Computed values

In2SnTe (I-42d) by HSE06 with spin-orbit coupling -> HSE06 band gap including spin–orbit coupling 0.33 eV, signed inversion gap at the HSE06 level (positive if normal, negative if inverted) 0.34 eV
EuY2O4 (Fd-3m) by Boltzmann equation in r²SCAN -> coherence fraction κC/(κP + κC) at 300 K from r2SCAN BTE calculations 3.27 %, mean relative phonon linewidth at 300 K (BTE, r2SCAN) 1.33 %
VFe4Co (P3m1) by DFT-r2SCAN -> G 106 GPa, E-modulus 262 GPa
Zr2Ta2C3 (R-3m) by DFT-r2SCAN -> electrical resistivity at 300 K 19 micro-ohm cm
orthorhombic GeS (Pnma) by r²SCAN+D4 -> net magnetic moment μ 0.0 Bohr magnetons per atom
SrAgBi (P63/mmc) by DFT-r2SCAN -> bulk elastic modulus 41 GPa
MgGa2Te4 (I-4), temperature: 300, grain: 20, mass of: Mg, mass: 112.4 by Boltzmann equation in r²SCAN, with Mg's mass set to 112.4 -> average lattice thermal conductivity at 300 K for a grain size of 20 nm (BTE, r2SCAN, atomic mass of one element modified) 1.03 W/(m·K)
PbPo(100) slab (Fm-3m) by r²SCAN+rVV10 -> E_vac − E_VBM 4.6 eV
K2Al2Sb2O7 (P-3m1) by DFT-HSE06 -> computed minimum direct band gap 4.82 eV, bandgap calculated with spin–orbit coupling (SOC) 4.59 eV, density ρ 3.57 g/cm³, energy above the convex hull of competing phases -50 meV atom⁻¹
Sc2SiO5 (P-1), (100) surface by DFT-r2SCAN -> surface energy per unit area 1.1 J m-2
ordered TaGa1.5Al1.5 (P-4m2) by the Boltzmann equation for a metal (r²SCAN, scaled by Ziman's formula, with PBEsol's spin-orbit correction) -> electrical resistivity due to phonon scattering at 77 K in the Ziman approximation, using r2SCAN with any correction for spin-orbit interaction 4.58 micro-ohm cm
Ag2HgSiSe2S2 (Pmn21) by r²SCAN+rVV10 with independent particles and HSE06's gap -> spread in the absorption edge across light polarizations 0.38 eV, electronic contribution to the relative permittivity at the independent-particle level 7.05, theoretical maximum solar cell efficiency for a film 500 nm thick 21.9 %, abs. coeff. (589 nm) 4.62 per μm
YSc2Te(131) slab (Cmcm) by r²SCAN+rVV10 -> surface energy per unit area 1.2 J m-2
ordered Sc0.5In0.5N (Pna21) by DFT-r2SCAN -> computed band gap 2.4 eV
BGO (Bi4Ge3O12) by DFT-r2SCAN -> phononic thermal conductivity κph parallel to the crystallographic a axis at 300 K from the BTE at the r2SCAN level 1.93 W/(m·K), b-axis lattice thermal conductivity at 300 K from the Boltzmann transport equation with r2SCAN 1.93 W/(m·K), lattice thermal conductivity κL in the c direction at 300 K from the phonon BTE with the r2SCAN functional 1.93 W/(m·K), cutoff MFP giving half of the total lattice thermal conductivity at 300 K by the BTE with the r2SCAN meta-GGA 51.3 nm, directionally averaged lattice thermal conductivity κl at 300 K for a monoisotopic composition (Peierls–Boltzmann equation, r2SCAN) 2.08 W/(m·K), 4-phonon to total scattering rate ratio for heat-carrying modes (phonon BTE, r2SCAN, 300 K) 12.5 % [experiment: thermal conductivity = 2.59 W/(m K) (eulytine, single crystal, 300 K)]
BiInO4 (P2/c) by DFT-r2SCAN -> net magnetic moment μ 0.0 Bohr magnetons per atom
CaAgAs(10-10) slab (P-62m) by DFT-r2SCAN -> surface energy per unit area 1.0 J m-2
CuPtTe4 (P2/m) by Eliashberg theory (on r²SCAN's linear response, with PBEsol's spin-orbit correction) -> r2SCAN electronic specific heat coefficient γ, including any spin-orbit correction 11.36 mJ/(mol K²), anisotropic Eliashberg Tc (r2SCAN, with any spin-orbit correction) 3.8 K, r2SCAN electron-phonon coupling constant λ including any spin-orbit correction 0.77, isotropic Eliashberg Tc (r2SCAN, SOC-corrected where applicable) 2.9 K, superconducting gap variation across the Fermi surface (r2SCAN, SOC-corrected where applicable) 94 %, clean-limit London penetration depth (r2SCAN, with any spin-orbit correction) 69 nm
AgInSeS (I212121) by DFT-HSE06 -> formation enthalpy -0.6 eV per atom
sulvanite-type Cu3NbTe4 by r²SCAN+rVV10 -> formation enthalpy -0.3 eV per atom
RhBO3 (R-3c), wavelength: 589 by DFT-HSE06 -> n(589 nm, HSE06) 2.30, double refraction at 589 nm calculated from HSE06 hybrid-functional bands 0.086
SrNiIn4 (Cmcm) by DFT-r2SCAN -> ħω_p (r²SCAN) 4.95 eV, electrical resistivity of a square nanowire 8 nm wide at 300 K (r2SCAN) 23.5 micro-ohm cm, ρph(77 K) from Ziman's formula with r2SCAN 3.50 micro-ohm cm, Drude relaxation time at 300 K (r2SCAN) 11.9 fs, temperature coefficient of the phonon-limited resistivity at 300 K in r2SCAN 0.344 % per K, resistivity ratio of the least conductive to the most conductive direction at the r2SCAN level 2.44
CdNi2O4 (I41/amd) by r²SCAN+U -> mean atomic volume 11 Å³ per atom
CdGaON (Pmn21), temperature: 300, mass of: Ga, mass: 46.4 by Boltzmann equation in r²SCAN, with Ga's mass set to 46.4 -> average lattice thermal conductivity at 300 K (BTE, r2SCAN) with the atomic mass of one element changed 21.23 W/(m·K), largest eigenvalue of κ_lat (r2SCAN, phonon BTE, T = 300 K, one element's mass altered) 28.10 W/(m·K), smallest principal component of the lattice thermal conductivity tensor at 300 K from the Boltzmann transport equation with r²SCAN and a modified mass for one element 15.60 W/(m·K), r2SCAN-BTE phonon thermal conductivity anisotropy factor (highest/lowest direction) at 300 K after changing the atomic mass of one element 1.80, κ_lat (avg., isotopically pure, 300 K, r2SCAN-BTE, mass of one element modified) 22.14 W/(m·K), average phonon linewidth-to-frequency ratio at 300 K from the r2SCAN Boltzmann transport equation with the mass of one element modified 0.92 %